Calculated properties

We ran r2SCAN+rVV10 on La₄Te₃S₄ (No. 12) and found that its formation energy relative to the convex hull is 28 meV atom⁻¹, its cohesion energy is 5.45 eV atom⁻¹, its D_calc is 5.02 g/cm3 and its ΔE_f with SOC is -2.108 eV atom⁻¹.
We ran r²SCAN on RuO2 (Pa-3) and found that its B_0 is 267 GPa. As measured, it has a bulk modulus of 399 GPa (cubic Pa-3).
When Sr₅Ti₅O₁₃ (No. 2) is calculated with r2SCAN+U, the C24 is -5.7 GPa, the C25 is -3.8 GPa, the C26 is 12.9 GPa, the C34 is -12.7 GPa, the C35 is -16.4 GPa and the C36 is 7.7 GPa.
We ran r²SCAN on Y4Al2O9 (P21/c) and found that its hole effective mass at 4 degrees from the crystallographic a direction is 4.9 m0, its effective hole mass along a direction tilted 4° from the normal to the a–b plane is 13 m0 and its hole effective mass along the b axis is 22 m0.
We ran r²SCAN on LiPaPd₂As₂ (No. 164) and found that its Bader volume averaged over Li sites is 3.2 Å³, its Bader volume averaged over Pa sites is 20.6 Å³, its Bader volume averaged over Pd sites is 19.5 Å³ and its Bader volume averaged over As sites is 20.4 Å³.
We ran r2SCAN shifted to the HSE06 gap on CsMoSbO₆ (No. 46) and found that its direct absorption onset at α = 1 μm⁻¹ is 3.97 eV, its calculated blueshift of the absorption onset from the bandgap is 0.09 eV, its direct absorption onset at α = 10 μm⁻¹ is 4.12 eV, its α_direct at λ = 589 nm is 0.00 per μm and its theoretical maximum power conversion efficiency of a 0.5 μm thick solar cell from direct absorption is 0.0 %.
We ran r²SCAN on Hf₅Ge₃N (No. 193) and found that its magnitude of C_Q(N) is 0.684 MHz and its frequency of the uppermost N NQR line is 0.513 MHz.
We ran r²SCAN on Cu₅Si₂ (No. 63) and found that its real relative permittivity (n² − k²) at 633 nm is -15 and its imaginary part of the relative permittivity at 633 nm is 4.9.